Calculated properties

We ran LAK on r2SCAN geometries on a Ga atom (bonded to 4 O; 3.39 Å from the defect) at interstitial H (charge -1; as a hydroxyl; nearest metals Ga at 2.4 Å, Zn at 2.6 Å, In at 2.8 Å, Zn at 3.3 Å and Zn at 3.4 Å) in a-InGaZnO4 (low density, 4.75 g/cc) (remark: such values missed their lab check; a learned potential made the glass; metals trap two of the electrons, and in HSE06 such forms are almost never as stable as charge +1; includes a lasting rearrangement of the glass) and found that its ⁷¹Ga C_Q is 17.1 MHz.